Computed values

* monoclinic ZrO2, palladium replacing zirconium (PdZr), M_tot = 1 μ_B at q = -1, M_tot = 0 μ_B at q = -2, metastable state at q = -2: HISS (remark: a lower electronic state was found; such values missed their lab check) relaxation energy in charge state -1, from the equilibrium geometry of charge state -2 1.13 eV, S (q = -1, from the q = -2 geometry) 23, 1D effective phonon energy ħΩ, charge -1, -1/-2 CCD 42 meV, relaxation energy in charge state -2, from the equilibrium geometry of charge state -1 1.17 eV, S (q = -2, from the q = -1 geometry) 26, 1D effective phonon energy ħΩ, charge -2, -1/-2 CCD 39 meV
* cubic diamond (C), cobalt substitutional (CoC), μ_tot(q = -1) = 2 μB, μ_tot(q = -2) = 3 μB: HSE (remark: such values missed their lab check) relaxation energy in charge state -1, from the equilibrium geometry of charge state -2 0.22 eV, S (q = -1, from the q = -2 geometry) 4.1, 1D effective phonon energy ħΩ, charge -1, -1/-2 CCD 54 meV, relaxation energy in charge state -2, from the equilibrium geometry of charge state -1 0.23 eV, S (q = -2, from the q = -1 geometry) 4.2, 1D effective phonon energy ħΩ, charge -2, -1/-2 CCD 55 meV